Co2Pd7Ni5 (space group P3m1), Ag substituting for Ni (site 5 of 5), 20% Ag
functional: HISS
remark: doubtful: the cell isn't fully relaxed
electronic density of states near the Fermi level (within about 0.4 eV): 0.409 states/eV per atom
spin polarization ratio near the Fermi energy: -43.91 %
total magnetic moment per cell: 10.48 Bohr magnetons
largest atomic spin magnetic moment: 1.962 Bohr magnetons

CsCl-type VRu, vanadium-site indium (In_V), 25% In
functional: r2SCAN+SOC
electronic density of states near the Fermi level (within about 0.4 eV): 0.709 states/eV per atom
total magnetic moment per cell: 1.827 Bohr magnetons
largest atomic spin magnetic moment: 0.891 Bohr magnetons
maximum on-site orbital magnetic moment (absolute value): 0.014 Bohr magnetons

Sr2RhPtN (space group P4/mmm), O substituting for N, 25% O
functional: revTPSS
electronic density of states near the Fermi level (within about 0.4 eV): 0.357 states/eV per atom

V₂SiO₅ (space group I4₁/amd), vanadium-site cadmium (Cd_V), 1 in 8
functional: GGA-PBEsol
remark: doubtful: the moment doesn't fit the electron count, so bands are partly filled on this k-mesh
electronic density of states near the Fermi level (within about 0.4 eV): 0.547 states/eV per atom
spin polarization ratio near the Fermi energy: 77.32 %
total magnetic moment per cell: 11.22 Bohr magnetons
largest atomic spin magnetic moment: 1.458 Bohr magnetons